Calculated properties

formula	symmetry	case	functional	remark	result
TiVInC (titanium vanadium indium carbide)	P-3m1	Va(C) (q = 0) (next to 6 V), 32-atom simulation cell	r2SCAN+D3(BJ)	-	DOS within ~0.4 eV of E_F 0.475 states/eV per atom
Zr3GeO8	I-42m	Pd(Zr) (4-fold site), 1-in-12 replacement	r2SCAN+D3(BJ)-ATM+SOC	doubtful: it includes the strain energy of another functional's geometry	ΔE_sub 11.3 eV
Sn3As2S6	P-3	-	r2SCAN+SOC	-	hole effective mass m_h* harmonically averaged over directions 0.226 mₑ
intermetallic ZrTiPdIn	P4mm	-	LDA	-	DOS within ~0.4 eV of E_F 1.058 states/eV per atom
YCo2Ge2 (yttrium cobalt germanide)	I4/mmm	-	r²SCAN	-	ΔE_f -0.6 eV/atom
intermetallic Y3NiIn2Ga3	P31m	Zn(Ga), 1-in-9 replacement	MACE-MPA-0 (machine-learned potential)	-	ΔE_sub 0.4 eV
ordered Hf0.5Zr0.25Ti0.25Te2	C2/m	-	HSE03	-	theoretical electronic band gap 0.0 eV
Pb2GeBr6	P-31m	sheet, 2 layers	r2SCAN+rVV10	-	electron affinity χ 4.0 eV